First-principles data

monoclinic MgSiP₂ (Cm) by r²SCAN → crystallographic density D_x 2.265 g cm⁻³, mean nearest-neighbour distance 2.289 angstrom, unit-cell edge length a 12.71 angstrom, b 3.780 angstrom, c lattice constant 7.042 angstrom, cell angle beta (conventional cell) 97.80 degrees [experimental value: MgSiP2 (chalcopyrite, I-42d): density = 2.3 g/cm³ (298 K, X-ray)]
A15 V3Sn (Pm-3n), +0.5% biaxial strain in the (001) plane by r²SCAN → crystallographic density D_x 7.463 g cm⁻³, mean nearest-neighbour distance 2.532 angstrom, minimum first-shell coordination distance d_min of Sn 2.756 angstrom, maximum first-shell Sn–neighbour separation r_max 2.768 angstrom, lattice strain Δd/d_0 of the (001) planes -0.470 %
tetragonal Cs₂HgSe₂ (I4/mmm) by GGA-PBEsol → crystallographic density D_x 4.485 g cm⁻³, mean nearest-neighbour distance 2.862 angstrom, unit-cell edge length a 5.176 angstrom, c lattice constant 17.26 angstrom, average nearest-neighbor distance at the 5-coordinate Cs site 3.638 angstrom
monoclinic Sc₂AlN₃ (C2/m) by GGA-PBEsol → crystallographic density D_x 4.282 g cm⁻³, mean nearest-neighbour distance 2.116 angstrom, unit-cell edge length a 10.20 angstrom, b 3.080 angstrom, c lattice constant 8.679 angstrom, cell angle beta (conventional cell) 115.3 degrees
tetragonal ordered Mg₀.₂₅Cd₀.₂₅Zn₀.₅S (P-42m) by r²SCAN → crystallographic density D_x 3.786 g cm⁻³, mean nearest-neighbour distance 2.386 angstrom, unit-cell edge length a 5.549 angstrom, c lattice constant 5.636 angstrom, average nearest-neighbor distance at the 4-coordinate S site 2.417 angstrom
monoclinic Cu₂CaSnSSe₃ (Cm) by r²SCAN → crystallographic density D_x 4.645 g cm⁻³, mean nearest-neighbour distance 2.431 angstrom, unit-cell edge length a 8.701 angstrom, b 8.485 angstrom, c lattice constant 6.869 angstrom, cell angle beta (conventional cell) 128.5 degrees
LaAlCO (P63mc) by r²SCAN → crystallographic density D_x 5.208 g cm⁻³, mean nearest-neighbour distance 2.050 angstrom, unit-cell edge length a 3.653 angstrom, c lattice constant 10.70 angstrom, average nearest-neighbor distance at the 6-coordinate La site 2.559 angstrom
trigonal SrLaZn₃In (P3m1) by GGA-PBEsol → crystallographic density D_x 6.034 g cm⁻³, mean nearest-neighbour distance 2.903 angstrom, unit-cell edge length a 4.690 angstrom, c lattice constant 7.765 angstrom, average nearest-neighbor distance at the 14-coordinate Sr site 3.558 angstrom
ZnInGa (P4/nmm) by GGA-PBEsol → crystallographic density D_x 7.206 g cm⁻³, mean nearest-neighbour distance 2.739 angstrom
orthorhombic Ca₂MnAg₃Ge₄ (C222) by r²SCAN → crystallographic density D_x 6.210 g cm⁻³, mean nearest-neighbour distance 2.661 angstrom, unit-cell edge length a 6.062 angstrom, b 10.92 angstrom, c lattice constant 6.051 angstrom, average nearest-neighbor distance around Ag (CN = 4) 2.653 angstrom
ZnCd2S3 (P-3m1) by r²SCAN → crystallographic density D_x 5.660 g cm⁻³, mean nearest-neighbour distance 2.638 angstrom, unit-cell edge length a 3.757 angstrom, c lattice constant 9.274 angstrom, average nearest-neighbor distance at the 6-coordinate Zn site 2.576 angstrom
LaTaSi (P4/nmm) by r²SCAN → crystallographic density D_x 8.333 g cm⁻³, mean nearest-neighbour distance 2.826 angstrom, unit-cell edge length a 4.051 angstrom, c lattice constant 8.448 angstrom, average nearest-neighbor distance at the 8-coordinate Ta site 2.779 angstrom
tetragonal Ti₃Rh₂Ag (P4/mmm) by r²SCAN → crystallographic density D_x 8.089 g cm⁻³, mean nearest-neighbour distance 2.709 angstrom, unit-cell edge length a 2.957 angstrom, c lattice constant 10.74 angstrom, average first-shell bond length around the Ti site 2.838 angstrom
orthorhombic ordered In₀.₇₅Ga₀.₂₅As (Pmm2) by HSE → crystallographic density D_x 5.485 g cm⁻³, mean nearest-neighbour distance 2.556 angstrom, unit-cell edge length a 4.239 angstrom, b 8.490 angstrom, c lattice constant 6.006 angstrom, average nearest-neighbor distance around As (CN = 4) 2.600 angstrom
K2RbSc3Te6 (Cm) by r²SCAN → crystallographic density D_x 4.413 g cm⁻³, mean nearest-neighbour distance 3.098 angstrom, unit-cell edge length a 7.447 angstrom, b 12.90 angstrom, c lattice constant 8.701 angstrom, cell angle beta (conventional cell) 106.6 degrees
orthorhombic ordered K₀.₅Rb₀.₅O (Imm2) by HSE → crystallographic density D_x 3.080 g cm⁻³, mean nearest-neighbour distance 2.121 angstrom, unit-cell edge length a 4.128 angstrom, b 5.875 angstrom, c lattice constant 6.961 angstrom, average nearest-neighbor distance at the 6-coordinate K site 2.769 angstrom
TaNbGe (I4mm) by r²SCAN → crystallographic density D_x 11.25 g cm⁻³, mean nearest-neighbour distance 2.818 angstrom, unit-cell edge length a 3.430 angstrom, c lattice constant 8.692 angstrom, average nearest-neighbor distance at the 10-coordinate Ge site 2.837 angstrom
AuCdAlS3 (Cm) by HSE → crystallographic density D_x 5.291 g cm⁻³, mean nearest-neighbour distance 2.320 angstrom, unit-cell edge length a 13.25 angstrom, b 3.938 angstrom, c lattice constant 5.766 angstrom, cell angle beta (conventional cell) 115.5 degrees
monoclinic Bi₃SbO₂Te₄ (Cm) by r²SCAN → crystallographic density D_x 7.216 g cm⁻³, mean nearest-neighbour distance 2.517 angstrom, unit-cell edge length a 16.57 angstrom, b 4.204 angstrom, c lattice constant 8.532 angstrom, cell angle beta (conventional cell) 90.64 degrees
ZnBiS2Cl (C2/m) by r²SCAN → crystallographic density D_x 5.708 g cm⁻³, mean nearest-neighbour distance 2.525 angstrom, unit-cell edge length a 12.37 angstrom, b 3.877 angstrom, c lattice constant 9.075 angstrom, cell angle beta (conventional cell) 91.41 degrees
trigonal Hf₂TaSe₂Te₄ (P3m1) by r²SCAN+rVV10 → crystallographic density D_x 8.070 g cm⁻³, mean nearest-neighbour distance 2.780 angstrom, unit-cell edge length a 3.795 angstrom, c lattice constant 19.90 angstrom, average nearest-neighbor distance at the 6-coordinate Ta site 2.808 angstrom
trigonal Mo₂ZrS₃Te₃ (P3m1) by rVV10 → crystallographic density D_x 5.925 g cm⁻³, mean nearest-neighbour distance 2.646 angstrom, unit-cell edge length a 3.576 angstrom, c lattice constant 19.29 angstrom, average nearest-neighbor distance at the 6-coordinate Mo site 2.639 angstrom
monoclinic InBiSe₄ (P2/c) by r²SCAN → crystallographic density D_x 5.743 g cm⁻³, mean nearest-neighbour distance 2.577 angstrom, unit-cell edge length a 5.207 angstrom, b 9.996 angstrom, c lattice constant 7.176 angstrom, cell angle beta (conventional cell) 97.97 degrees
monoclinic Na₂LiTaO₄ (Cm) by r²SCAN → crystallographic density D_x 5.430 g cm⁻³, mean nearest-neighbour distance 2.045 angstrom, unit-cell edge length a 10.53 angstrom, b 3.108 angstrom, c lattice constant 5.688 angstrom, cell angle beta (conventional cell) 101.8 degrees
TaHfMo4 (P-3m1) by r²SCAN → crystallographic density D_x 12.29 g cm⁻³, mean nearest-neighbour distance 2.745 angstrom, unit-cell edge length a 4.479 angstrom, c lattice constant 5.782 angstrom, average nearest-neighbor distance at the 8-coordinate Hf site 2.812 angstrom
FeRu3Si4 (Im-3m) by r²SCAN → crystallographic density D_x 8.188 g cm⁻³, mean nearest-neighbour distance 2.495 angstrom, unit-cell edge length a 5.761 angstrom, average nearest-neighbor distance around Fe (CN = 8) 2.495 angstrom, average nearest-neighbor distance around Ru (CN = 8) 2.495 angstrom
orthorhombic ordered TaMo₁.₅W₀.₅ (Cmmm) by r²SCAN → crystallographic density D_x 14.12 g cm⁻³, mean nearest-neighbour distance 2.753 angstrom, unit-cell edge length a 4.521 angstrom, b 13.56 angstrom, c lattice constant 3.197 angstrom, average nearest-neighbor distance around Ta (CN = 8) 2.776 angstrom
orthorhombic BaSrMgSb₂ (Cmc2₁) by r²SCAN → crystallographic density D_x 4.540 g cm⁻³, mean nearest-neighbour distance 3.107 angstrom, unit-cell edge length a 4.867 angstrom, b 18.68 angstrom, c lattice constant 7.931 angstrom, average nearest-neighbor distance at the 4-coordinate Mg site 2.938 angstrom
tetragonal Pt₃Cu (I4/mmm) by r²SCAN → crystallographic density D_x 18.64 g cm⁻³, mean nearest-neighbour distance 2.734 angstrom, unit-cell edge length a 3.868 angstrom, c lattice constant 7.729 angstrom, shortest interatomic distance involving Pt 2.734 angstrom
rhombohedral In₂Ga₂NAs₃ (R3m) by r²SCAN → crystallographic density D_x 5.579 g cm⁻³, mean nearest-neighbour distance 2.365 angstrom, unit-cell edge length a 3.981 angstrom, c lattice constant 39.54 angstrom, average nearest-neighbor distance at the 4-coordinate N site 2.296 angstrom
LaScCu2O4 (P-3m1) by r²SCAN → crystallographic density D_x 5.023 g cm⁻³, mean nearest-neighbour distance 1.927 angstrom, unit-cell edge length a 3.549 angstrom, c lattice constant 11.36 angstrom, average nearest-neighbor distance at the 6-coordinate La site 2.373 angstrom
orthorhombic Ir₅Al₃ (Cmmm) by r²SCAN → crystallographic density D_x 15.61 g cm⁻³, mean nearest-neighbour distance 2.591 angstrom, unit-cell edge length a 6.859 angstrom, b 8.097 angstrom, c lattice constant 3.991 angstrom, average first-shell bond length around the Ir site 2.724 angstrom